Computed values

We ran hybrid DFT (HSE06) on Mn3Pt (P4mm) (remark: not the ground state) and found that its enthalpy of formation is -0.47 eV/atom.
We ran DFT-PBEsol on Lu2YAlO6 (R-3) and found that its enthalpy of formation is -3.36 eV/atom.
When ZrAuAl (P-6m2) is calculated with DFT (r2SCAN) (remark: doubtful: the cell's symmetry or starting geometry may have kept it from a lower structure), the enthalpy of formation is -0.69 eV/atom.
When MgTiF6 (Fm-3m) is calculated with DFT (r2SCAN), the enthalpy of formation is -3.78 eV/atom.
We ran DFT (r2SCAN) on I4BrCl (P1) (remark: doubtful: it includes the strain energy of another functional's geometry) and found that its enthalpy of formation is -0.27 eV/atom.
We ran vdW-DF3-opt2 on La2Rh (R-3m) and found that its enthalpy of formation is -0.52 eV/atom.
When WAu5 (Cmmm) is calculated with DFT (LDA), the enthalpy of formation is 0.36 eV/atom.
We ran PET-OMat-S (machine-learned potential) on ZrPtGe (P-6m2) and found that its enthalpy of formation is -0.94 eV/atom.
We ran DFT (r2SCAN) on BaCaTe2 (R3m) and found that its enthalpy of formation is -1.94 eV/atom.
We ran DFT-PBEsol on InAl2NAs2 (Immm) and found that its enthalpy of formation is -0.15 eV/atom.
When BaGa2Al4 (Cmmm) is calculated with PET-OMAD-S (machine-learned potential), the enthalpy of formation is -0.21 eV/atom.
We ran PET-OMAD-S (machine-learned potential) on V4Cu2CN (P-3m1) and found that its enthalpy of formation is -0.47 eV/atom.